According to PBE, NbTaO5 (C2/m) (uniaxial strain ε = -2% along [010]) has an energy relative to the unstrained cell of 8.170 meV/atom and a uniaxial stress, positive in tension of -8.151 GPa.
At the r2SCAN level, Pt4GeSi3 (Pm) (-3.6% (100) biaxial strain) shows a density of states within about 0.2 eV of the Fermi level of 0.265 states/eV per atom, an energy relative to the unstrained cell of 36.61 meV/atom and a mean in-plane stress, positive in tension of -10.16 GPa.
According to PBE, NbZrF6 (Fm-3m) (+1% equibiaxial strain in (111), other strain components zero) (remark: doubtful) has an energy relative to the unstrained cell of 1.481 meV/atom.
At the PBE level, GeSi2C2Sn (Imm2) shows a density of states within about 0.2 eV of the Fermi level of 0.276 states/eV per atom.
According to PBEsol, MgCd3Sn2O6 (P3m1) (on the lattice of MgCd3Zn2O6) has a density of states within about 0.4 eV of the Fermi level of 0.158 states/eV per atom.
At the r2SCAN level, SnSi2Ge3 (Imm2) (remark: doubtful) shows an electron effective mass of 0.14 electron masses.
At the PBEsol level, Al4Ni3Pt (P4/mmm) shows a density of states within about 0.2 eV of the Fermi level of 0.414 states/eV per atom.
According to GLLB-SC, SnGe3Se2S2 (Pm) (+1.5% (001) biaxial strain) has a hole mass (harmonic mean over directions) of 0.551 m_e.
According to PBE, CuNi5Sb2 (Amm2) has a formation energy of -0.10 eV per atom.
At the SevenNet-0 (machine-learned potential) level, WNb (Pm-3m) shows a volume of 17.1 Å³ per atom.
According to LDA, a two-dimensional structure of PtSSe has an electron affinity of 4.66 eV.
At the HSE06+D3(BJ) level, InCu7O4 (C2/m) (-3% biaxial strain in the (001) plane) shows a computed band gap of 1.04 eV.
According to PBEsol, HgInO (Cmme) (remark: doubtful: it includes the strain energy of another functional's geometry) has a formation energy of -0.12 eV per atom.
According to PW91, Cu3Ag3Au2 (P4mm) (remark: doubtful) has a density of states within about 0.2 eV of the Fermi level of 0.241 states/eV per atom.
According to r2SCAN, TaSF2 (P4/mmm) (-1% (001) biaxial strain) has a density of states within about 0.2 eV of the Fermi level of 0.431 states/eV per atom and a mean Fermi velocity of 5.323 10⁵ m/s.
According to PBE+D3(BJ)-ATM, GaAgSSe (P3m1) has a density of states within about 0.2 eV of the Fermi level of 0.553 states/eV per atom.